DFT results

crystal; symmetry; system; theory; remark; result
NbRu2Ir; Fm-3m; -; SevenNet-0 (machine-learned potential); doubtful: the cell is unstable against strain in DFT; "elastic constant C11 293.6 GPa; elastic constant C12 298.5 GPa; elastic constant C44 62.71 GPa"
ordered WS0.5Se1.5; -; nanosheet, +2% uniaxial strain in its plane, at right angles to a shortest lattice vector; PW91; doubtful; ionization energy 5.19 eV
ordered Ta0.5Nb0.5C; #8; -; DFT (PBEsol); -; "lattice constant a 16.33 Å; lattice constant b 3.144 Å; lattice constant c 5.442 Å; density 11.26 g/cm³; mean distance to the nearest neighbour 2.214 Å; β of the conventional cell 109.5 °"
HgCd2Te3; #119; -; DFT (PBEsol); doubtful: the gap is so narrow that the bands may be crossed or inverted; calculated band gap 0.12 eV